Calculated properties

Compound; Symmetry; System; Method; Surface energy per unit area [J/m2]
tetragonal CPaSi2V2; I4/mmm, No. 139; (105)-oriented surface; r2SCAN; 2.0
tetragonal Cu11La12Sb16; P-4, No. 81; (001)-oriented surface; r2SCAN; 0.9